Calculated properties

1. aqueous-phase scission of the silicon–oxygen bond in Si(OSiH3)2(OH)-OSiH3 (a molecular model for SiO2) by NH3, 3 additional explicit water molecules, 1 M etchant, associative mechanism: LC-ωPBE-D3(BJ)/SMD//B3LYP-D4 (remark: this method missed its lab check) Gibbs free energy of the reactant complex relative to the separated reactants at 25 °C 8.2 kJ/mol, free energy of the Si–N bond-forming transition state TS1 relative to the isolated reactants at 25 °C 61.8 kJ/mol, relative Gibbs energy of intermediate 1 (adduct, 25 °C, separated reactants = 0) 44.5 kJ/mol, relative free energy of TS2 at 25 °C (Si-O bond formation, separated reactants taken as zero) 84.2 kJ/mol, second-intermediate free energy referenced to the free reactants (adduct, 25 °C) 76.8 kJ/mol, G_rel of the 3rd TS (2 H transfers, T = 25 °C, separated reactants as reference) 108.8 kJ/mol